* cubic Li3Sb, (001) plane strained biaxially by +1.6%, remaining dimensions unchanged: PBEsol+D3(BJ) harmonic mean of the directional hole effective masses 0.268 m0, strain energy 2.302 meV/atom, average in-plane normal stress (+ tensile, − compressive) 1.375 GPa
* C (Fd-3m), -2% biaxial strain in the (001) plane: GFN1-xTB (tight binding) harmonic mean of the directional hole effective masses 0.408 m0, strain energy 17.36 meV/atom, average in-plane normal stress (+ tensile, − compressive) -25.70 GPa [measured: unstrained C (diamond, Fd-3m): hole mass = 0.75 m_e (Hall effective mass)]